Calculated properties

## α-aluminum(III) oxide, N in an interstitial position, charge +2, spin 1/2, about C1 symmetry, nucleus: Al with 6 O at 1.79 to 2.13 Å, 2.91 Å from the atom with the most spin
DFT-HSE06 results
remark: a lower, rearranged state exists; the isotropic part lacks core polarization
smallest-magnitude principal component of A(²⁷Al): 11.4 MHz
aluminum-27 A-tensor principal value ranked second by magnitude: 11.5 MHz
principal ²⁷Al hyperfine coupling of largest magnitude: 16.9 MHz

## gas-phase dissociative electron attachment e⁻ + TeCl(NEtMe) → TeCl⁻ + NEtMe
r²SCAN-D4//ωB97X-D3(BJ) results
remark: not checked against measurements
thermochemical threshold E_th(0 K): -0.46 eV

## monoclinic gallium sesquioxide, Te incorporated on the O sublattice, at the O site with 3 Ga neighbors (average distance 1.91 Å), spin moment 0 μB in the +2 charge state and 1 μB in the +1 charge state
HISS results
remark: a lower electronic state was found; one charge is never the lowest (negative U); such values missed their lab check
classical (Franck-Condon) emission energy for radiative electron capture at charge +2: 0.40 eV
vertical optical ionization energy, electron to the conduction band, initial charge state +1: 4.54 eV

## splitting of CCHCCHC* into co-products CCHC* and CHC* on the (111) face of nickel
optB88-vdW//rev-vdW-DF2 results
remark: not checked against measurements
reaction energy for separately adsorbed reactants and products: 0.52 eV